Sr₂ScAgF₈ (I4/mmm) by PET-MAD-S 1.6+D3(BJ) (machine-learned potential) → volume 14 Å³/atom
digallium pentatelluride (I4/m), uniaxially strained by +0.75% along [100] by r²SCAN → lowest optical phonon at the zone centre (negative if imaginary) 65.54 cm⁻¹
NaBeAs (P6₃/mmc) by GGA-PBEsol (remark: without LO-TO splitting) → highest zone-center phonon 584 cm-1
La2Ti4Pd3Rh (Amm2) by HSE → volume 20 Å³/atom
CdZn₂S₃ (I4̄m2), (001) plane strained biaxially by -1.5% by GW (G0W0@PBE) → computed smallest direct gap 2.605 eV
Y₃Sc₂InN₆ (P4/mmm) by r²SCAN → computed band gap 0.6 eV
WInO4 (Cmmm), +3% biaxial strain in the (001) plane, other dimensions held by PET-MAD-S 1.6 (machine-learned potential) → lowest optical phonon at the zone centre (negative if imaginary) 118.8 cm⁻¹
CoGa₂ (P4/mmm), (110) plane strained biaxially by +2% by r²SCAN → lattice constant a 4.089 Å, lattice constant c 2.677 Å, density 7.364 g/cm³, mean distance to the nearest neighbour 2.444 Å, shortest distance from Co to its first shell of neighbours 2.444 Å, longest distance from Co to its first shell of neighbours 2.677 Å